First-principles data

Compound, Space group, Case, Method, Result
monoclinic In2Te2Se, Cc, T = 600 K, r2SCAN+rVV10, 100 × F_cubic/F_harmonic at classical thermal displacements 29; percentage share of four-phonon interactions in the scattering of heat-conducting phonons 29; percentage contribution of tunneling to thermal conductivity 14
beta-diniobium carbide, -, T = 600 K, r2SCAN meta-GGA, 50% thermal conductivity accumulation frequency 128 cm-1; 90% thermal conductivity accumulation frequency 211 cm-1